First-principles data

When the gas-phase dissociative ionization e⁻ + MoClBr → MoBr⁺ + Cl + 2 e⁻ is calculated with B2GP-PLYP-D3(BJ)//ωB97X-D3(BJ) (remark: not checked against measurements), the thermodynamic energy threshold E_thr at 0 K is 11.90 eV.
When F_O in HfZrO4 (space group P21) (ordered alloy, Wyckoff position 2a, neighbors: 2 Zr + 1 Hf + 1 O, mean distance 2.21 Å) is calculated with r²SCAN with HSE06 band edges + a polaron self-interaction correction (remark: a charge may not be stable; such peaks were too low in GaN; this method missed its lab check on levels), the luminescence peak if a centre of charge 0 captures a hole radiatively is 4.15 eV.
We ran r²SCAN on O_i near the a-Al2O3/a-InGaZnO4 interface (3.9 Å into the amorphous InGaZnO4 from interface 1, bonded to 1 Ga + 2 O at charge +2, bonded to 1 Ga + 2 In at charge -2, Fermi level at the VBM of amorphous InGaZnO4, against O2 molecules) (remark: one site in one model; its depth differs with its charge; not checked against measurements) and found that its E_f (q = +1) is 0.50 eV.
We ran PBEsol ΔSCF on r²SCAN+rVV10 geometries on an N atom (in C6H17HfN2O; bonded to 2 C and Hf; one of 2 alike) of the adsorbed product of the step O-Hf(NEtMe)3* + H2O → O-Hf(NEtMe)2(OH)* + HNEtMe (earlier: Hf(NEtMe)4 binds at O-H and loses NEtMe as HNEtMe) on α-cristobalite SiO2(101) surface with 4.9 single silanol groups per nm² (adsorption density 0.61 nm⁻²) (remark: not checked against measurements; the product may have lower forms) and found that its XPS chemical shift of N 1s referenced to N bonded to 2 C and one Hf in TEMAHf vapor is -0.05 eV.
When the gas-phase dissociative ionization e⁻ + AlCl2(SMe) → AlCl2 + SMe⁺ + 2 e⁻ is calculated with r²SCAN-D4//ωB97X-D3(BJ) (remark: not checked against measurements), the thermodynamic energy threshold E_thr at 0 K is 12.69 eV.
We ran HSE06 on Si_N in GaAl7N8 (space group Cm) (ordered alloy structure, 2a position with a local environment of 3 Al and 1 Ga, site–neighbour distances averaging 1.91 Å) (remark: not checked against measurements) and found that its zero-phonon line for electron capture in charge state 0 is 2.48 eV, its reorganization energy for electron capture by the q = 0 defect is 0.65 eV, its average phonon energy for electron capture in charge state 0 is 79 meV, its Huang–Rhys factor S (lower bound, electron capture, q = 0) is 8.2, its classical energy barrier to non-radiative electron capture by the defect in charge state 0 is 1.28 eV and its free-to-bound emission peak (radiative electron capture, initial q = 0) is 1.83 eV.
We ran optB88-vdW//r²SCAN+rVV10 on MoCl5 adsorbed on a full inhibitor layer of trimethoxy(propyl)silane (bound by Si(nPr)(OMe)3 + H* → SiC5H13O2* + CH4O; 1.8 per nm²), less one molecule per cell, on TiN(111) terminated by a full O overlayer where the next N plane would sit, with one H per three O (1.62 nm² supercell) (remark: not checked against measurements; the adsorbed precursor is ionized, so this holds only at about one per cell) and found that its ΔE_ads for the molecularly adsorbed state (negative = stable) is -2.24 eV.
When C_O in α-Ga2O3 (space group R-3c) is calculated with DD-RSH-CAM, the nearest-neighbor C-Ga distance (charge state -2) is 1.90 angstrom and the displacement of C from the lattice site in charge state -2 is 0.05 angstrom.
We ran PBEsol on HSE06 geometries on N on O's site in α-Al2O3 (space group R-3c) (charge 0, spin 1/2, about C2 symmetry, nucleus: N with 4 Al at 1.89 to 2.02 Å, part of the defect and with the most spin) and found that its ¹⁴N isotropic hyperfine coupling constant is 15.7 MHz, its b(¹⁴N) in A∥ = a + 2b is 34.7 MHz, its ¹⁴N quadrupole coupling constant e²qQ/h is 5.65 MHz and its Voronoi spin population of the atom is 0.742 electrons.
We ran RPBE on N at the Σ11 (113)[1-10] symmetric tilt grain boundary in fcc Rh (1.19 solute atoms per nm²) (remark: the same calculation in r2SCAN missed its lab check) and found that its most negative segregation energy among the sites, from the most stable site in bulk Rh (negative = attractive) is -0.42 eV.
When a surface O atom (bonded to 3 Hf, and to Hf of the adsorbate; 1.0 Å below the adsorbate-free surface's top heavy atom) beside the adsorbed product of the step O-H* + HfI4 → O-HfI3* + HI on hydroxylated monoclinic HfO2(-111), with 2.3 terminal OH and 2.3 bridging OH per nm² (coverage 0.76 per nm²) is calculated with r²SCAN on r²SCAN+rVV10 geometries (remark: the product may have lower forms), the initial-state Bader charge of O (no core hole) is -1.34 e and the q_Bader(O) with the core hole (hole charge included) is -0.83 e.
We ran HSE06 on r²SCAN geometries on an In atom (neighbours O at 2.09, 2.10, 2.15, 2.23 and 2.47 Å; nearest metal Ga at 3.27 Å; 4.6 Å from the defect) at an O vacancy (charge +1; the missing O was bonded to 4 Ga; nearest metals Ga at 1.9 Å, Ga at 2.1 Å, Ga at 2.4 Å, Ga at 2.4 Å and Ga at 3.2 Å) in amorphous In-Ga-O with In:Ga = 1:5 (remark: not checked against measurements; a learned potential made the glass; this method's Ga and In couplings were 30 to 70% too small in two measured radicals; the isotropic part lacks core polarization; this form is never the stable one in HSE06) and found that its a_iso(¹¹⁵In) is 90.0 MHz, its ¹¹⁵In A-tensor principal value (smallest by absolute value) is 88.0 MHz, its ¹¹⁵In hyperfine coupling tensor principal component (intermediate in magnitude) is 88.0 MHz and its principal ¹¹⁵In hyperfine coupling constant of greatest magnitude is 95.0 MHz.